Simulation summary

At the DFT-PBE level, Pb<sub>6</sub>SSe<sub>2</sub>Te<sub>3</sub> [C2, no. 5] shows a crystal density of 7.754 g cm⁻³, an average nearest-neighbor distance of 3.042 angstrom, a unit-cell parameter a of 7.789 angstrom, a length of lattice vector b of 13.60 angstrom, a lattice parameter c of 7.795 angstrom and a cell angle beta (conventional cell) of 109.6 degrees.
According to PBE0@PBE, ordered Ge<sub>0.25</sub>Si<sub>0.75</sub>O<sub>2</sub> [P3, no. 143] (-1.2% biaxial strain in the (0001) plane) has a calculated E<sub>gap</sub> of 7.4 eV.
At the DFT-PBEsol level, Pb7Se6Te [C2/m] shows an average of the 6 shortest interatomic distances from the Pb site of 3.077 angstrom.
According to PBEsol+D3(BJ), GaLuO<sub>3</sub> [P6<sub>3</sub>/mmc, no. 194] has a calculated direct gap E<sub>g</sub>,dir of 2.715 eV.
According to DFT-PBEsol, ordered Si<sub>0.5</sub>Ge<sub>0.5</sub> [Pmma, no. 51] (at 1.5 GPa) has a calculated direct gap E<sub>g</sub>,dir of 0.469 eV.
According to DFT-PBEsol, PbSiAs<sub>2</sub> [R3m, no. 160] has a unit-cell parameter a of 4.420 angstrom, a crystal density of 6.012 g cm⁻³ and an average nearest-neighbor distance of 2.531 angstrom.
According to PBE+D3(BJ), Sn2Pt2S7Se [P3m1] (-1.5% biaxial strain in the (0001) plane) has an electron effective mass of 0.40 m_e.
At the B3LYP level, Sr2SnTiO6 [Fm-3m] shows a calculated direct gap E<sub>g</sub>,dir of 5.011 eV.
According to DFT-PBE, PtVSi [F-43m, no. 216] (on the lattice of VNiSi) has an average nearest-neighbor distance of 2.377 angstrom and an average of the 8 shortest interatomic distances from the Pt site of 2.377 angstrom.
At the DFT (LDA) level, α-B [R-3m, no. 166] shows a direction-averaged hole mass m<sub>h</sub> (harmonic mean) of 0.288 m_e. As measured, B (β-rhombohedral, R-3m) has a hole mass of 1.8 m_e.
According to PET-OMat-S (machine-learned potential), TiSi [Cmmm, no. 65] (at 7.5 GPa) has a lowest Γ-point phonon frequency excluding acoustic modes (imaginary reported as negative) of 186.6 cm⁻¹.
According to DFT-PBEsol, BiTiSr<sub>2</sub>O<sub>6</sub> [P4/mmm, no. 123] has an average volume per atom of 14 Å^3/atom.
At the DFT-PBE level, Mn<sub>2</sub>Nb<sub>2</sub>TaSc [Imm2, no. 44] (at 10 GPa) shows a calculated E<sub>gap</sub> of 0.0 eV.
At the DFT-r2SCAN level, B1 LiH (-1.5% uniaxial strain along [110]) shows a calculated direct gap E<sub>g</sub>,dir of 3.581 eV.
According to DFT-PBEsol, InScO<sub>2</sub>Se [P2/m, no. 10] (at 20 GPa) has an average volume per atom of 14 Å^3/atom.
According to rigid-ion Morse (force field), ordered Zr<sub>0.5</sub>Ti<sub>0.5</sub>O<sub>2</sub> [I-4m2, no. 119] (-2% biaxial strain in the (001) plane) has a lowest Γ-point phonon frequency excluding acoustic modes (imaginary reported as negative) of 222.1 cm⁻¹.